Simulation summary

Within r²SCAN, interstitial Ag in Hg2SnSiP4 (I-4) is found to have an excess volume of the cell with one added Ag atom over the pristine cell of 34.1 Å3 and a change in total magnetic moment of the cell on adding one Ag atom of 0.00 Bohr magnetons.
Within r2SCAN+rVV10, an Ag interstitial defect (Ag_i) in ZnCd2Se2S (Cmc21, #36) is found to have an excess volume of the cell with one added Ag atom over the pristine cell of 18.7 Å3 and a change in total magnetic moment of the cell on adding one Ag atom of 0.00 Bohr magnetons.
An Ag interstitial defect (Ag_i) in Gd2SrO4 (Pnma, #62) was studied in r²SCAN, where its excess volume of the cell with one added Ag atom over the pristine cell equals 28.7 Å3 and its change in total magnetic moment of the cell on adding one Ag atom equals 1 Bohr magnetons.
An Ag interstitial defect (Ag_i) in Hf7SiO16 (P1, #1) was studied in r²SCAN, where its excess volume of the cell with one added Ag atom over the pristine cell equals 29.7 Å3 and its change in total magnetic moment of the cell on adding one Ag atom equals 1 Bohr magnetons.
Interstitial Ag in SrGe4O9 (P321) was studied in r²SCAN, where its excess volume of the cell with one added Ag atom over the pristine cell equals 15.3 Å3 and its change in total magnetic moment of the cell on adding one Ag atom equals 0.00 Bohr magnetons.
An Ag interstitial defect (Ag_i) in CdNa2Ge2Se6 (Cc, #9) was studied in r²SCAN, where its excess volume of the cell with one added Ag atom over the pristine cell equals 13.0 Å3 and its change in total magnetic moment of the cell on adding one Ag atom equals 0.00 Bohr magnetons.